First-principles data

Q: What does r2SCAN give for La$_3$Cu$_6$Ga$_5$ [Immm]?
A: The La 5d orbital occupancy per atom is 2.4, the occupied La 5d band center relative to the Fermi level is -2.58 eV, the La 4f orbital occupancy per atom is 0.2, the occupied La 4f band center relative to the Fermi level is -1.87 eV, the Cu 3d orbital occupancy per atom is 9.7 and the occupied Cu 3d band center relative to the Fermi level is -3.18 eV.

Task: estimate the r2SCAN result for La$_8$RhIn$_3$ [P6$_3$mc].
Answer: La 5d orbital occupancy per atom 2.2, occupied La 5d band center relative to the Fermi level -1.50 eV, La 4f orbital occupancy per atom 0.1, occupied La 4f band center relative to the Fermi level -1.24 eV, Rh 4d orbital occupancy per atom 8.2 and occupied Rh 4d band center relative to the Fermi level -2.81 eV

Q: What does r2SCAN give for Zr$_5$Ga$_2$Ge [I4/mcm]?
A: The magnitude of C$_Q$(Ge) is 9.87 MHz and the highest ν$_{NQR}$(Ge) is 1.65 MHz.

Task: estimate the r2SCAN result for CsNa2Cu3As2 [R-3m].
Answer: r2SCAN gap without SOC 0.56 eV